DFT results

PBEsol ΔSCF on r2SCAN+rVV10 geometries run on hydroxylated wurtzite ZnO(0001), with 5.6 bridging OH per nm², surface Zn atom (bonded to 4 O; 1.3 Å below the adsorbate-free surface's top heavy atom; one of 3 alike) beside intact adsorbed Mo(CO)6, coverage 0.92 per nm² (remark: its lab check passed, but had no case like this; the slab has an unscreened polarization field; the slab's own field lowers the top's lines by roughly 0.2 eV against the substrate's; its calibration, in a metal, may not carry over; a bond of the surface opens) finished: Zn 2p3/2 core-level binding energy (CLBE, from the surface's pre-adsorption vacuum level, aligned to one measured peak) = 1024.41 eV